Computed values

| Formula | Space group | Theory | Remark | Formation energy per atom [eV/atom] | experiment |
|---|---|---|---|---|---|
| Ag3 Al4 Co6 Rh3 | Cm, monoclinic | HSE06 hybrid DFT | doubtful: it includes the strain energy of another functional's geometry | -0.32 | - |
| Re1 S5 Se1 W2 | Cm, monoclinic | r²SCAN+D3(BJ) | - | -0.73 | - |
| Sc6Ag5AuAl6 | P3 | PET-OMAD-S (machine-learned potential) | - | -0.47 | - |
| Cd1 P2 Si1 | I-42d, tetragonal | r2SCAN meta-GGA | - | -0.29 | formation enthalpy -108.8 kJ/mol, or -0.2819 eV/atom |
| Ga1 Mn2 Zn1 | Fm-3m, cubic | HSE06 hybrid DFT | doubtful: it includes the strain energy of another functional's geometry | -0.07 | - |
| GdMn2Si2 | I4/mmm | SOGGA | doubtful: it includes the strain energy of another functional's geometry | -0.69 | - |
| C1 Cr1 N1 Nb1 | R3m, rhombohedral | r2SCAN meta-GGA | - | -0.66 | - |
| Ba1 F1 Ga1 Sb1 | P4/nmm, tetragonal | DFT (PBEsol) | - | -1.75 | - |
| Ni7 Pt5 | C2/m, monoclinic | r2SCAN meta-GGA | - | -0.08 | - |
| Hg5 Se1 Te4 | Cm, monoclinic | r²SCAN+SOC | doubtful: it includes the strain energy of another functional's geometry | -0.23 | - |
| As2 Ba1 Ir1 Ni1 | I-4m2, tetragonal | r2SCAN meta-GGA | - | -0.71 | - |
| In1 La3 Sn3 | C2/m, monoclinic | r2SCAN meta-GGA | - | -0.82 | - |
| Ni3 Pd1 Si4 | I4mm, tetragonal | SevenNet-0 (machine-learned potential) | - | -0.44 | - |
| Ti4C2PSe | P-6m2 | HSE06 hybrid DFT | doubtful: it includes the strain energy of another functional's geometry | -1.19 | - |
| Co1 Ni2 Pt1 Si5 | P3m1, trigonal | r²SCAN+rVV10 | - | -0.36 | - |
| C7 Hf3 Ta4 | R-3m, rhombohedral | DFT (PBEsol) | - | -0.83 | - |
| Ba1 Fe1 Mn1 P2 | I-4m2, tetragonal | MACE-MPA-0 (machine-learned potential) | - | -0.80 | - |
| Hf3 S8 Zr1 | R-3m, rhombohedral | vdW-DF3-opt1 | doubtful: it includes the strain energy of another functional's geometry | -1.74 | - |
| Cs2 I6 K1 Na3 | Cm, monoclinic | MACE-MPA-0 (machine-learned potential) | - | -1.50 | - |
| Hf5 P2 Zn2 Zr1 | Cm, monoclinic | GAM | doubtful: it relaxed to a cell whose proportions differ from the given one's by over 8% | -0.35 | - |
| Co1 Mn1 S2 | P-4m2, tetragonal | HSE06+D3(BJ) | doubtful: it includes the strain energy of another functional's geometry | -0.05 | - |
| Ba1 In8 Pt4 Sr3 | Cm, monoclinic | r2SCAN meta-GGA | doubtful: it includes the strain energy of another functional's geometry | -0.78 | - |
| Hf1 In8 Zr5 | Cmmm, orthorhombic | PET-MAD-S 1.6 (machine-learned potential) | - | -0.24 | - |
| Nd1 O8 Sc3 | Cm, monoclinic | DFT (PBEsol) | - | -2.94 | - |
| N1 Ti1 Zr5 | Cm, monoclinic | DFT (PBEsol) | - | -0.56 | - |
| Al3 Si2 Y2 | C2/m, monoclinic | HSE06 hybrid DFT | doubtful: it includes the strain energy of another functional's geometry | -0.61 | - |
| Al2 Ca1 O4 | P2_1/m, monoclinic | HSE06 hybrid DFT | - | -3.20 | Al2 Ca1 O4 (P21/c): formation enthalpy -2327 kJ/mol, or -3.445 eV/atom (298 K) |
| B4 Ca1 V1 | P6/mmm, hexagonal | HSE06 hybrid DFT | doubtful: it includes the strain energy of another functional's geometry | -0.47 | - |
| Co1 Ir2 Mn1 | I-4m2, tetragonal | MACE-MPA-0 (machine-learned potential) | - | -0.11 | - |
| BeZnTe2 | I-42d | DFT (PBEsol) | - | -0.37 | - |
| Pd1 Pt5 S6 Te6 | Cm, monoclinic | rev-vdW-DF2 | - | -0.35 | - |
| Bi1 Mg1 O3 | R-3, rhombohedral | r²SCAN+D3(BJ)-ATM | - | -1.79 | - |